Computed values

| formula | symmetry | case | theory | remark | result |
|---|---|---|---|---|---|
| CaNi2Ga | No. 194 | neutral Ni vacancy, 32-atom host supercell | HSE06 | - | electronic DOS in a window of about ±0.4 eV centered on the Fermi energy 0.422 states/eV per atom |
| ScMo2Al4 | No. 139 | - | HSE12s | - | electronic DOS in a window of about ±0.4 eV centered on the Fermi energy 0.360 states/eV per atom |
| Zr3SSe3Te2 | No. 156 | substitutional Nb impurity at the Zr site (site 3 of 3), substitution level 1/12 | MACE-MPA-0 (machine-learned potential) | doubtful: it includes the strain energy of another functional's geometry | substitution energy 2.06 eV |
| CdBr2 | - | nanosheet | LDA | - | EA 4.36 eV |
| Sn2MnTe4(100) surface | No. 12 | film thickness 13.5 Å | HSE12 | - | calculated band-gap energy 0.00 eV |
| MnAu3 | No. 139 | - | HSE06 | doubtful: it includes the strain energy of another functional's geometry | formation enthalpy -0.25 eV per atom |
| Nb3S4 | No. 164 | nanosheet, 1-layer slab | rVV10 | - | cleavage energy 0.49 J/m^2 |
| B2 RuAl | Pm-3m | Sb substituting for Al, 12.5% Sb | r²SCAN+SOC | doubtful | electronic DOS in a window of about ±0.4 eV centered on the Fermi energy 0.566 states/eV per atom |
| stannite Cu2ZnSnSe4 | - | substitutional Hf impurity at the Sn site, substitution level 1/5 | optB88-vdW | - | calculated highest occupied to lowest unoccupied eigenvalue gap 0.000 eV |
| Ti3Pt | No. 223 | substitutional Ir impurity at the Ti site, substitution level 1/24 | r2SCAN | - | electronic DOS in a window of about ±0.4 eV centered on the Fermi energy 1.019 states/eV per atom |
| VCu2 | P6/mmm | (10-10) surface, 10.7 Å film | PBEsol | - | γ_surf 2.67 J/m^2 |
| Fe2P2O7 | P21/c | (010) surface, 4.9 Å film | HSE06 | - | IP 6.96 eV |
| MgPbSn4Se6 | No. 10 | neutral Sn vacancy (site 2 of 2), vs. pure elements, 24 atoms/cell | MS-B86bl | - | formation energy 0.45 eV |
| Bi4S3Se3 | Pmc21 | (010) surface, 11.5 Å film | BEEF-vdW | - | calculated band-gap energy 1.50 eV |
| TaPd6Cu5 | - | (010) film, about 12 Å thick ({110} on the underlying tetragonal axes), with Ag for the outermost Cu | PBEsol | - | electron work function 4.66 eV |
| Hf4SnS10 | No. 12 | nanosheet, 1-layer slab | r²SCAN+D3(BJ) | - | electron effective mass 0.44 m0 |
| Mg4Pt2GaSi | No. 187 | - | PBEsol | - | calculated band-gap energy 0.00 eV |
| Ti2InN MAX phase(11-20) surface | - | film thickness 7.6 Å | r²SCAN+SOC | doubtful: it includes the strain energy of another functional's geometry | γ_surf 1.88 J/m^2 |
| WPd3(100) surface | No. 139 | film thickness 7.7 Å | r2SCAN | - | electron work function 5.01 eV |
| Rb2NbO3F | No. 107 | - | GAM | doubtful: it includes the strain energy of another functional's geometry | formation enthalpy -2.30 eV per atom |
| MgHg2S3 | No. 44 | - | r²SCAN-L | - | electron effective mass 0.12 m0 |
| Hf2ZrC3(110) surface | No. 139 | film thickness 6.9 Å | vdW-DF3-opt2 | - | electronic DOS in a window of about ±0.2 eV centered on the Fermi energy 0.178 states/eV per atom |
| CaIr2O6(11-20) surface | No. 162 | film thickness 7.9 Å | HSE06 | - | max. atomic spin moment m_s 0.731 μB |
| SrIn2O4 | No. 11 | - | DSH | - | optical transition energy (median) 11.35 eV |
| α-Co | No. 194 | substitutional As, substitution level 1/36 | PBEsol | doubtful | total spin magnetic moment of the cell 53.97 μB |
| Ti3VCo4 | No. 123 | - | PBEsol | - | bulk modulus K 190 GPa |
| ordered Zr0.75Ti0.25S2 | No. 166 | nanosheet, 1-layer slab | evGW0@r²SCAN | - | calculated band-gap energy 2.52 eV |
| ordered In0.25Ga0.5Al0.25As | No. 25 | neutral As-on-In antisite defect, 32-atom host supercell | WC | - | calculated highest occupied to lowest unoccupied eigenvalue gap 0.000 eV |
| CsO3Cl | R3m | (11-20) surface, 9.5 Å film | AM05 | - | EA 1.25 eV |
| IrCo2Cu2Al5(010) surface | No. 12 | film thickness 8.0 Å | BLYP | - | electron work function 4.00 eV |
| YZrGe(100) surface | No. 129 | film thickness 4.1 Å | PBEsol | - | electron work function 3.18 eV |
| Al3InNPAs2 | No. 25 | - | r2SCAN | - | mean nearest-neighbour (NN) separation for aluminum 2.057 Å |